Computed values

ωB97M-V//ωB97X-D3(BJ) gives the gas-phase ligand exchange Mo(N(CH3)2)4 + SiH2Cl2 → Mo(N(CH3)2)3Cl + SiH2ClN(CH3)2 (remark: not checked against measurements) an enthalpic barrier at 298 K from infinitely separated reactants along the singlet reaction path of 18.5 kJ/mol.
CCSD(T)//ωB97X-D3(BJ) predicts that the gas-phase addition reaction of WO2Cl2 with SiH4 giving WH(O)(SiH3O)Cl2 (remark: not checked against measurements; its basis overbinds saddles with such heavy atoms, so the barrier is probably too low) has an enthalpic barrier at 298 K from infinitely separated reactants along the singlet reaction path of 68.1 kJ/mol.
CCSD(T)//PBE0-D3(BJ) gives the gas-phase reaction GeI4 + H2O → GeI3(OH) + HI (remark: not checked against measurements; the barrier from the reactants' complex may be much higher) a single-step enthalpy of the transition state relative to separated reactants at 298 K of 108.3 kJ/mol.
CCSD(T)//ωB97X-D3(BJ) gives the gas-phase abstraction reaction of Zn(C2H5)2 with OH to give Zn(C2H4)(C2H5) and H2O (remark: the same calculation in ωB97M-V missed its lab check on activation energies; its basis overbinds saddles with such heavy atoms, so the barrier is probably too low) a ΔH‡ (298 K, doublet path, vs. separated reactants) of -88.8 kJ/mol.
ωB97M-V//PBE0-D3(BJ) predicts that the gas-phase reaction Sn(NMe2)2 → SnH(NMe2) + MeN=CH2 (remark: not checked against measurements) has a single-step enthalpy barrier at 298 K of 141.3 kJ/mol, a one-step Gibbs energy of the transition state relative to the reactants at 298 K and 1 bar of 139 kJ/mol, a one-step Gibbs energy of the transition state relative to the reactants at 500 K and 1 bar of 138 kJ/mol and a one-step Gibbs energy of the transition state relative to the reactants at 700 K and 1 bar of 138 kJ/mol.
CCSD(T)//ωB97X-D3(BJ) gives the gas-phase oxidative addition IrCl(CO)3 + NH3 → IrH(NH2)Cl(CO)3 (remark: the same calculation in ωB97M-V missed its lab check on activation energies; its basis overbinds saddles with such heavy atoms, so the barrier is probably too low) an enthalpic barrier at 298 K from infinitely separated reactants along the singlet reaction path of 166.2 kJ/mol.
CCSD(T)//PBE0-D3(BJ) gives the gas-phase reaction Pb(NMe2)4 → PbH(NMe2)3 + MeN=CH2 (remark: not checked against measurements) a single-step enthalpy barrier at 298 K of 143.2 kJ/mol.
ωB97M(2)//PBE0-D3(BJ) predicts that the gas-phase reaction GaMe2(NHtBu) → GaMe2(NH2) + Me2C=CH2 (remark: not checked against measurements) has a single-step enthalpy barrier at 298 K of 297.1 kJ/mol.
ωB97M-V//ωB97X-D3(BJ) gives the gas-phase reaction HfCpCl3 + cyclo[CH2SiH2CH2SiH2] → Hf(CH2SiH2CH2SiH2Cl)CpCl2 (second reactant: a molecular model of a carbosilane ring of two Si; surface modeled: a low-k organosilicate) (remark: not checked against measurements; another of the model's groups binds in the highest saddle, which may lie too low) an enthalpic barrier at 298 K from infinitely separated reactants along the singlet reaction path of 117.4 kJ/mol.
PBE0-D3(BJ)//ωB97X-D3(BJ) gives the gas-phase addition reaction of MoO2I2 with H2 giving MoH(O)(OH)I2 (remark: not checked against measurements) an enthalpic barrier at 298 K from infinitely separated reactants along the singlet reaction path of 159.4 kJ/mol.
CCSD(T)//ωB97X-D3(BJ) gives WCl6 + SiH2Cl2 → WHCl5 + SiHCl3 (gas-phase ligand exchange) (remark: not checked against measurements; its basis overbinds saddles with such heavy atoms, so the barrier is probably too low) an enthalpic barrier at 298 K from infinitely separated reactants along the singlet reaction path of 88.2 kJ/mol.
CCSD(T)//ωB97X-D3(BJ) predicts that the gas-phase addition WOCl4 + NH3 → W(NH2)(OH)Cl4 (remark: not checked against measurements; its basis overbinds saddles with such heavy atoms, so the barrier is probably too low) has an enthalpic barrier at 298 K from infinitely separated reactants along the singlet reaction path of 127.1 kJ/mol.